With PBEsol+D3, we obtain for a freestanding sheet of indium monosulfide (two monolayers in the same orientation, sulfur above sulfur) an ionization energy of 6.33 eV.

Calculations on a freestanding sheet of hafnium diselenide (two monolayers in the same orientation, selenium above selenium) with PBE0@PBE yield an ionization energy of 6.27 eV.